First-principles data

Within hybrid DFT (HSE06), the (011) facet of MgSeO₃·2H₂O (space group P2₁/c) (terminated by OH (out of O₂H), with 2 H, O (out of O₂H) and O beneath, from the bulk band edges) is found to have a valence band maximum below the vacuum level of 7.19 eV.

The oxygen self-interstitial (Oᵢ) in brownmillerite Sr₂In₂O₅ (space group Ima2) was studied in r2SCAN with HSE06 band edges (remark: further charges may be stable), where its number of singly occupied orbitals in the 0 charge state equals 0.00, its number of singly occupied orbitals in the -1 charge state equals 1 and its number of singly occupied orbitals in the -2 charge state equals 0.00.

Within PBE0, Hf on Al's site next to a vacancy of O in rhombohedral LaAlO3 (space group R-3c) is found to have a pair binding energy (energy cost of separating the pair) for Hf_Al[+] + V_O[2+] ⇌ (Hf_Al-V_O)[3+] of -1.04 eV, a pair binding energy (energy cost of separating the pair) for Hf_Al[+] + V_O[+] ⇌ (Hf_Al-V_O)[2+] of -0.36 eV and a pair binding energy (energy cost of separating the pair) for Hf_Al[+] + V_O[0] ⇌ (Hf_Al-V_O)[+] of 0.08 eV.

Hf on Si's site next to P on Si's site in β-Si3N4 (space group P63/m) was studied in hybrid DFT (HSE06), where its metastable ε(2-/3-) − Ev equals 4.40 eV, its metastable Ec − ε(2-/3-) equals 1.38 eV, its metastable ε(3-/4-) − Ev equals 5.47 eV and its metastable Ec − ε(3-/4-) equals 0.30 eV.

Nitrogen diffusing interstitially in ZnTe (neutral charge state, unpaired electrons: 1) was studied in RPA+ on HSE06's orbitals (remark: The search reached its limit of time before it had tried every likely hop, so a lower path is likelier than usual; this method missed its lab check), where its 3D migration barrier equals 0.82 eV.

Within r2SCAN with HSE06 band edges, a platinum-on-sodium antisite defect (Pt_Na) in Na₂PtH₆ (space group Fm3̄m) is found to have a number of singly occupied orbitals in the +4 charge state of 1, a number of singly occupied orbitals in the +3 charge state of 0.00, a number of singly occupied orbitals in the +2 charge state of 1, a number of singly occupied orbitals in the +1 charge state of 0.00, a number of singly occupied orbitals in the 0 charge state of 1 and a number of singly occupied orbitals in the -1 charge state of 0.00.

Within r2SCAN with HSE06 band edges, an aluminum-for-tin substitution (Al_Sn) in BeZnSn₂As₄ (space group I4̄) (Wyckoff position 2d (0, 0.5, 0.75), growth conditions most favorable for the defect) is found to have a defect formation energy of the 0 charge state for EF at the valence band edge of 0.44 eV and a defect formation energy of the -1 charge state for EF at the valence band edge of 0.47 eV.

Within r2SCAN+rVV10 with HSE06 band edges, the silicon self-interstitial (Siᵢ) in olivine-type Ca₂SiSe₄ (in the growth limit that most favours this defect) is found to have a defect formation energy with EF halfway between the VBM and CBM of 2.56 eV.

The (112̄0) facet of SrCo₂Al₉ (space group P6/mmm) (terminated by a half layer of Al, with 2 Al and SrCo₂Al₃ beneath) was studied in DFT (r2SCAN), where its surface energy equals 1.53 J/m^2.

Within DFT (r2SCAN), the (022̄1) facet of Ba₆SrZr(BO₃)₆ (space group R3̄) (terminated by 2 O, with B beneath, from the bulk band edges) is found to have a valence band maximum below the vacuum level of 5.82 eV.

The (101) surface of GeVTe3 (space group P-1) (ending in Te over Ge) was studied in r2SCAN+rVV10, where its sphere-integrated magnetic moment of the topmost vanadium atoms equals 1.65 μB.

The (010) facet of CsSbF₄ (space group Pbam) (terminated by 2 F, with a half layer of Sb and 2 F beneath) was studied in DFT (r2SCAN), where its outward displacement of the outermost F atoms relative to the slab centre equals -0.32 Å.

The (100) facet of Sc₃In₂Ga (space group P4/mmm) (terminated by a half layer of In₂Ga, with 3 Sc beneath) was studied in DFT (r2SCAN), where its scalar surface stress ½ Tr f (positive if tensile) equals 0.9 N/m.

A dilute boron-for-silicon substitution (B_Si) in alpha-Zr₅Si₄ was studied in DFT (r2SCAN) (remark: with a chemical potential of -1.24 eV for the replaced atom), where its solution enthalpy referenced to the pure solute element equals 0.21 eV.

An interstitial copper atom (Cuᵢ) in B-Ta₂O₅ was studied in hybrid DFT (HSE06) (remark: further charges may be stable), where its 0–0 transition energy for hole capture starting from charge state +1 equals 2.56 eV, its relaxation energy for hole capture in charge state +1 equals 1.38 eV, its average phonon energy for hole capture in charge state +1 equals 50 meV, its lower limit of the Huang-Rhys parameter for hole capture at q = +1 equals 27.4, its classical NMP hole-capture barrier (initial charge state +1) equals 0.25 eV and its emission maximum assuming radiative hole capture by a center of charge +1 equals 1.18 eV.

The (100) surface of MnSc2Se4 (space group Fd-3m) (ending in half a plane of Mn over Sc2Se4, from the bulk band edges) was studied in DFT (r2SCAN), where its valence band maximum below the vacuum level equals 5.71 eV.

Within DFT (r2SCAN), the (101) facet of ScRhSi₂ (space group Pnma) (Sc-terminated, with Si beneath) is found to have an outward displacement of the outermost Sc atoms relative to the slab centre of -0.07 Å.

A random alloy of Al4C2.625Si0.375 (space group R-3m) was studied in DFT (r2SCAN) (remark: The cell didn't keep the structure that is given, since its atoms lie 0.31 Å (rms) from their sites, so its values are those of a distorted form), where its formation energy from the elements equals -0.06 eV/atom.

A neutral tellurium vacancy (V_Te) in ZnAl₂Te₄ (space group I4̄) (in the tellurium-rich limit) was studied in r2SCAN+rVV10, where its formation energy without structural relaxation equals 3.85 eV and its variation of the total magnetic moment equals 0.0 μB.

Within DFT (r2SCAN), the (201̄) facet of LaY₂Ni₄Zn₂ (space group C2/m) (terminated by a half layer of La, with Y beneath) is found to have a work function φ of 2.64 eV.

The (110) facet of Hf₂Pd₂InBi (space group I4̄2d) (Hf₂Pd₂InBi-terminated, with Hf₂Pd₂InBi beneath, from the bulk band edges) was studied in hybrid DFT (HSE06), where its valence band maximum below the vacuum level equals 4.38 eV.

The (001) surface of Y2WO6 (space group P212121) (ending in O over O) was studied in DFT (r2SCAN), where its height of occupied surface states above the valence-band maximum (VBM) equals 0.54 eV and its scalar surface stress ½ Tr f (positive if tensile) equals 0.2 N/m.

The (100) facet of La₅Si₄ (space group P4₁2₁2) (Si-terminated, with La, La and 2 La beneath) was studied in DFT (r2SCAN), where its scalar surface stress ½ Tr f (positive if tensile) equals 0.7 N/m.

The arsenic–sulfur complex (As_Si–S_O) in quartz (SiO₂) (space group P3₂21) was studied in DFT (r2SCAN), where its ε(+/0) − Ev equals 3.32 eV and its ε(0/-) − Ev equals 3.41 eV.